Simulation summary

BaPbGa2Al2Se8 (P422, No. 89) by DFT-r2SCAN -> heat of formation -1.11 eV/atom
Cu2CdPbS2Se2 (C2, No. 5) by MS-PBEl (remark: doubtful: it includes the strain energy of another functional's geometry) -> heat of formation -0.23 eV/atom
LaMo2Ge2C (P4/mmm, No. 123) by RPA@r2SCAN -> heat of formation -0.43 eV/atom
SnSbO2I (I4mm, No. 107) by DFT-PBEsol -> heat of formation -1.19 eV/atom
Hf3Zr2S6Se4 (P3m1, No. 156) by r2SCAN+rVV10 (remark: doubtful: it includes the strain energy of another functional's geometry) -> heat of formation -1.74 eV/atom
Ti5ZnAl4 (P4/mmm) by DFT (LDA) -> heat of formation -0.39 eV/atom
Ga3AlSb3As (Cm, No. 8) by AM05 (remark: doubtful: it includes the strain energy of another functional's geometry) -> heat of formation -0.16 eV/atom
intermetallic ZrAuLi2 (Pmm2, No. 25) by DFT-HSE06 (remark: doubtful: it includes the strain energy of another functional's geometry) -> heat of formation -0.16 eV/atom
Cd2Zn3SSe4 (R3m) by PET-OMat-S (machine-learned potential) -> heat of formation -0.67 eV/atom
RuAl5 (P2/m) by DFT-HSE06 (remark: doubtful: it includes the strain energy of another functional's geometry) -> heat of formation -0.31 eV/atom
Mg3SnO (magnesium tin oxide) (Pm-3m, No. 221) by DFT-PBEsol -> heat of formation -1.12 eV/atom
In3NbTe2 (I4/mmm) by DFT-PBEsol -> heat of formation 0.30 eV/atom
Sr2ScO3Cl (P4/nmm, No. 129) by MS1 (remark: doubtful: it includes the strain energy of another functional's geometry) -> heat of formation -3.16 eV/atom
intermetallic WRh2 (Cmcm, No. 63) by optB88-vdW -> heat of formation -0.25 eV/atom
Cd2Zn5Te7 (cadmium zinc telluride) (R3m, No. 160) by DFT-PBEsol -> heat of formation -0.38 eV/atom
K2GeSnBi2 (P3m1, No. 156) by optB86b-vdW -> heat of formation -0.25 eV/atom